Mg3Te2Se in #71 by r²SCAN+D3(BJ) (remark: doubtful) → CBM effective mass 0.25 m_e
FeZnP2O7 in #1 by PBEsol (remark: doubtful) → CBM effective mass 7.26 m_e
Ca4PAsI2 in #10 by r²SCAN (remark: doubtful) → CBM effective mass 0.48 m_e
GaAlSc2N4 in #12 by HSE06 (remark: doubtful) → CBM effective mass 0.42 m_e
Sr2SeF2 in #139 by HLE17 → CBM effective mass 0.73 m_e
InScTe3 in #36 by rVV10 (remark: doubtful: the gap is so narrow that the bands may be inverted) → CBM effective mass 0.43 m_e
PtHfSSe3 in #6 by LDA (remark: doubtful: the gap is so narrow that the bands may be inverted) → CBM effective mass 0.29 m_e
ZnHg2Be3Se6 in #156 by HSE06 → CBM effective mass 0.16 m_e
PdPbF6 in R-3m by r²SCAN → CBM effective mass 0.70 m_e
Pb6SeTe5 in C2/m by r²SCAN (remark: doubtful) → CBM effective mass 0.15 m_e
LaCaPTe in #160 by PBEsol → CBM effective mass 0.36 m_e
MgHgS2 in Cm by PBEsol → CBM effective mass 0.16 m_e
Cu2SrSiS4 in #121 by r²SCAN (remark: doubtful) → CBM effective mass 0.51 m_e
Be4CsP3 in #123 by LDA → CBM effective mass 0.36 m_e
VCdO3 in #63 by r²SCAN+D3(BJ)-ATM → CBM effective mass 0.88 m_e
KZrSbO5 in C2/c by r²SCAN+D3(BJ)-ATM → CBM effective mass 0.52 m_e